First-principles data

An O atom (bonded to 1 In and 3 Zn at 1.98 to 2.07 Å) in amorphous InGaZnO4 of low density (4.75 g/cm³) (defect-free, quenched sample 5) was studied in HSE06 on r²SCAN geometries (remark: such values missed their lab check; a learned potential made the glass), where its ¹⁷O quadrupolar coupling constant C_Q equals 3.10 MHz.